Formula, System, Functional, Remark, "Log10 of the rate constant of crossing the barrier in s⁻¹ (from the adsorbed state, 25 °C)", "Log10 of the rate constant of crossing the barrier in s⁻¹ (from the adsorbed state, 250 °C)", "Log10 of the rate constant of crossing the barrier in s⁻¹ (from the adsorbed state, 600 °C)"
"Si(110), with one H on each top Si atom", "etch step (*Si)(*SiH)2SiH + H2O(g) + H2O(g) → (*Si)(*SiH)SiH(OH) + *SiH2 + H2O(g) (H2O breaking the Si-Si chain bond, with a second H2O as the proton's relay), 1.25 nm² cell", transition-state theory on HSE06-D3(BJ)//r²SCAN+rVV10 with a CCSD(T) cluster correction, r2SCAN+rVV10 missed its lab check on barriers; a lower path may exist, -27.0, -11.7, -3.6